Computed values

Formula & Symmetry & Method & Result \\
\hline
SnPtMg & P$\bar{6}$2m, hexagonal & PET-OMat-S (machine-learned potential) & elastic stiffness constant C$_{44}$ 39.68 GPa; Poisson's ratio (Voigt–Reuss–Hill average) 0.358; isotropic aggregate V$_{P}$ 3.627 km s⁻¹; transverse sound velocity v$_{t}$ of the polycrystalline aggregate 1.706 km s⁻¹; Debye temperature from elastic wave velocities 212.2 K \\
In$_{2}$NiIrMg$_{4}$ & P$\bar{6}$m2, hexagonal & SevenNet-0 (machine-learned potential) & elastic stiffness constant C$_{44}$ 29.05 GPa; Poisson's ratio (Voigt–Reuss–Hill average) 0.363 \\
Ca4YSe5 & I4/m & SevenNet-0 (machine-learned potential) & elastic stiffness constant C$_{44}$ 19.39 GPa; Poisson's ratio (Voigt–Reuss–Hill average) 0.286; isotropic aggregate V$_{P}$ 4.647 km s⁻¹; transverse sound velocity v$_{t}$ of the polycrystalline aggregate 2.545 km s⁻¹; Debye temperature from elastic wave velocities 284.6 K \\
ordered ScTe$_{0.5}$S$_{0.5}$ & R3m, rhombohedral & PET-OMAD-S (machine-learned potential) & elastic stiffness constant C$_{44}$ 66.13 GPa; Poisson's ratio (Voigt–Reuss–Hill average) 0.232; isotropic aggregate V$_{P}$ 5.550 km s⁻¹; transverse sound velocity v$_{t}$ of the polycrystalline aggregate 3.277 km s⁻¹; Debye temperature from elastic wave velocities 395.6 K \\